{"compound": "InGaZnO4 in the amorphous phase", "system": "In atom (bonded to 5 O at 2.05 to 2.20 Å), pristine, quenched model 3", "method": "HSE06 on r²SCAN geometries", "remark": "such values missed their lab check, which had only other elements; a learned potential made the glass", "C_Q (e²qQ/h) of ¹¹⁵In [MHz]": 174}